Simulation summary

[r²SCAN] cubic CaYAuGe [#216], aluminum at the germanium position, site fraction 1/8: unit cell dimension a = 7.193 Å, doped-site bond distance d_avg, averaged over the 8 nearest neighbours = 3.180 Å, change in cell volume per atom = 0.389 %
[r²SCAN] monoclinic ordered Si0.5Ge0.5 [#5]: unit cell dimension a = 12.40 Å, lattice constant b = 5.548 Å, c-axis length = 8.771 Å
[HSE06] trigonal BaBePH [#156]: unit cell dimension a = 4.006 Å, c-axis length = 4.944 Å, theoretical density = 4.310 g/cm³, average nearest-neighbor distance ⟨d_NN⟩ = 1.921 Å, shortest interatomic distance = 1.451 Å
[r²SCAN] tetragonal ordered In0.6Ga0.4Te [#139]: unit cell dimension a = 4.336 Å, c-axis length = 30.23 Å, theoretical density = 6.556 g/cm³, average nearest-neighbor distance ⟨d_NN⟩ = 3.005 Å, shortest interatomic distance = 2.970 Å